Computed values

Q: What does PET-OMAD-S (machine-learned potential) give for vanadium on the tantalum site (site 3 of 3) in Ti<sub>3</sub>Ta<sub>3</sub>C<sub>4</sub>Si<sub>2</sub> (space group P3m1, No. 156) (1 out of 12)?
A: The ΔE<sub>sub</sub> is 0.59 eV.

Q: What does GGA-PBEsol give for Y<sub>2</sub>Sc<sub>3</sub>N<sub>5</sub> (space group R-3m, No. 166)?
A: The cell parameter a is 3.275 Å and the lattice parameter c is 40.08 Å.

Q: What does SevenNet-0 (machine-learned potential) give for AlO6PbScSn (space group R3, No. 146)?
A: The elastic stiffness coefficient c<sub>44</sub> is 50.06 GPa, the highest zone-center phonon frequency of the computed cell is 655.1 cm⁻¹, the enthalpy of mixing ΔH<sub>mix</sub> from the R3 end members PbAl<sub>2</sub>SnO<sub>6</sub> and PbSc<sub>2</sub>SnO<sub>6</sub> is -14.51 meV per atom, the Poisson's ratio (Hill) is 0.311, the v<sub>L</sub> (polycrystal) is 5.656 km s⁻¹ and the polycrystalline transverse sound velocity is 2.964 km s⁻¹.

Task: estimate the r²SCAN result for the (100) surface of TiTaAl4 (space group P2/m) (18.1 Å film).
Answer: density of electronic states g(E) within roughly 0.2 eV on either side of the Fermi level 0.391 states/eV per atom

Q: What does r2SCAN+rVV10 give for Mg2Cd2S2TeSe (space group Cmm2)?
A: The computed VBM–CBM gap is 1.74 eV.

Task: estimate the GGA-PBEsol result for a neutral niobium vacancy defect (Vac<sub>Nb</sub>) in ordered Ta<sub>0.8</sub>Nb<sub>0.2</sub>C (space group R-3m, No. 166) (periodic cell with 40 atoms).
Answer: density of electronic states g(E) within roughly 0.4 eV on either side of the Fermi level 0.298 states/eV per atom

Q: What does DFT-LDA give for a neutral Ni-on-Pd antisite in PdNiSi (space group P31m) (27-atom cell, from the pure elements)?
A: The formation energy E<sub>f</sub> is 0.41 eV.

Task: estimate the GGA-PBE result for neutral zirconium on the hafnium site (Zr<sub>Hf</sub>) in a sheet of Hf<sub>2</sub>ZrS<sub>4</sub>Te<sub>2</sub> (periodic cell with 36 atoms).
Answer: ionisation energy 5.52 eV

Q: What does DFT-LDA give for the (001) surface of TiO2(B) (space group C2/m) (6.3 Å film)?
A: The electron affinity (EA) is 4.89 eV.
As measured, TiO2 (phase not stated) has an electron affinity of 4.2 eV (approximate, solar cell photoanode).

Task: estimate the PBE0 result for neutral tin on the tellurium site (Sn<sub>Te</sub>) in cubic tin telluride (periodic cell with 32 atoms) (remark: doubtful).
Answer: net spin magnetisation per cell 2 Bohr magnetons

Q: What does DFT-LDA give for a neutral silicon vacancy defect (Vac<sub>Si</sub>) (site 5 of 11) in Ge<sub>3</sub>Si<sub>11</sub> (space group R3m, No. 160) (supercell of 42 atoms, under silicon-rich conditions)?
A: The formation energy E<sub>f</sub> is 3.25 eV.

Task: estimate the MACE-MPA-0 (machine-learned potential) result for a (100) slab of MgSc<sub>2</sub>Ga<sub>2</sub> (space group P4/mbm, No. 127) (10.8 Å thin film).
Answer: surface energy γ 1.44 J/m2